Computed values

1. Ga4TeSe3 in Pmn21, neutral Se vacancy (site 1 of 3), 32-atom cell: rVV10 average outward breathing displacement of the defect's nearest neighbours 0.063 angstrom, greatest distance moved by any host atom 0.556 angstrom
2. MgNi4Sc in F-43m, Mg(Ni)^{0}, 24 atoms/cell: r²SCAN average outward breathing displacement of the defect's nearest neighbours 0.042 angstrom, greatest distance moved by any host atom 0.096 angstrom
3. Cs2F6Mo in P-3m1, V(Cs)^{0}, 27 atoms/cell: r²SCAN average outward breathing displacement of the defect's nearest neighbours 0.049 angstrom, greatest distance moved by any host atom 0.138 angstrom
4. Cd4Hg3S6Se in R3m, V(S)^{0} (site 6 of 6), 42 atoms/cell: r²SCAN average outward breathing displacement of the defect's nearest neighbours -0.259 angstrom, greatest distance moved by any host atom 1.362 angstrom
5. HfO8Si2Sn in Cmmm, Hf(Si)^{0}, 24 atoms/cell: HSE06 average outward breathing displacement of the defect's nearest neighbours 0.200 angstrom, greatest distance moved by any host atom 0.375 angstrom
6. La3Sn3Y2 in P6_3/mcm, V(La)^{0}, 32 atoms/cell: r²SCAN average outward breathing displacement of the defect's nearest neighbours -0.019 angstrom, greatest distance moved by any host atom 0.157 angstrom
7. HgMg2S8Zn5 in P3m1, V(S)^{0} (site 8 of 8), 64 atoms/cell: r²SCAN average outward breathing displacement of the defect's nearest neighbours -0.277 angstrom, greatest distance moved by any host atom 0.578 angstrom
8. Ti5GaSi2 in I4/mcm, neutral Si vacancy, 32-atom cell: r²SCAN average outward breathing displacement of the defect's nearest neighbours 0.012 angstrom, greatest distance moved by any host atom 0.196 angstrom
9. Cd2ZnS2Te in Cm, neutral Zn-on-Te antisite, 36-atom cell: r²SCAN average outward breathing displacement of the defect's nearest neighbours -0.145 angstrom, greatest distance moved by any host atom 0.660 angstrom
10. Au14InPd in Amm2, V(Au)^{0} (site 1 of 7), 32 atoms/cell: r²SCAN average outward breathing displacement of the defect's nearest neighbours -0.054 angstrom, greatest distance moved by any host atom 0.077 angstrom
11. CuGeIrS4 in Imma, V(Ge)^{0}, 28 atoms/cell: r²SCAN average outward breathing displacement of the defect's nearest neighbours 0.022 angstrom, greatest distance moved by any host atom 0.148 angstrom
12. AuCu4 in Immm, Au(Cu)^{0} (next to 1 Au and 11 Cu), 35 atoms/cell: r²SCAN average outward breathing displacement of the defect's nearest neighbours 0.066 angstrom, greatest distance moved by any host atom 0.090 angstrom
13. Fe6PtNi5 in Cmmm, neutral Fe vacancy (next to 4 Fe, 7 Ni and 1 Pt), 36-atom cell: r²SCAN average outward breathing displacement of the defect's nearest neighbours -0.043 angstrom, greatest distance moved by any host atom 0.137 angstrom
14. ordered GaAs0.75Sb0.25 in Pmm2, V(Ga)^{0} (next to 4 As), 32 atoms/cell: r²SCAN average outward breathing displacement of the defect's nearest neighbours -0.102 angstrom, greatest distance moved by any host atom 0.203 angstrom
15. NaLi2LaBi2 in C2/m, neutral Li vacancy, 24-atom cell: r²SCAN average outward breathing displacement of the defect's nearest neighbours -0.100 angstrom, greatest distance moved by any host atom 0.303 angstrom
16. AlAs8Ga4In3 in Amm2, Al(In)^{0} (site 1 of 3), 32 atoms/cell: r²SCAN average outward breathing displacement of the defect's nearest neighbours -0.130 angstrom, greatest distance moved by any host atom 0.132 angstrom